With ωB97M-V//ωB97X-D3(BJ), we obtain for the gas-phase dissociation AlH2(SiMe3)⁻ → AlH2 + SiMe3⁻ (remark: not checked against measurements) a dissociation energy at 0 K of 2.62 eV.
Calculations on wurtzite Ga0.75Sc0.25N with In on 8.33% of the cation sites (stress-free, one quasi-random Ga32Sc12In4N48 cell) with r2SCAN meta-GGA (remark: not checked against measurements) yield a static permittivity perpendicular to c (at fixed strain) of 10.65 and a static permittivity along c (at fixed strain) of 12.78.